Calculated properties

At the r2SCAN meta-GGA level, monoclinic O3SbY3 (C2/m, No. 12) shows a shear modulus G of 48.8 GPa, a Young modulus of 127 GPa, a Poisson ratio of 0.30, a density of 5.59 g/cm³, a bulk modulus under hydrostatic loading of 106 GPa and a universal elastic anisotropy (A_U) of 0.11.

According to r2SCAN+rVV10, Zn2ICl3 (Pmm2) has a mean atomic volume of 26.4 Å3/atom.

According to r2SCAN+U, monoclinic NiO4Te (P21/c, No. 14) has an electron density-of-states effective mass of 0.42 m_e, an electron effective density of states (Nc) at 300 K of 6.8e+18 per cm³, an energy of the next same-spin conduction band above the lowest conduction band of 1.05 eV, an effective mass of holes of 6.6 m_e, a density of states effective mass of holes of 13 m_e and an effective density of states in the valence band at 300 K of 1.2e+21 per cm³.

At the r2SCAN meta-GGA level, tetragonal CuMg6O8Zn (P4/mmm, No. 123) shows a net spin moment of 0.06 Bohr magnetons per atom.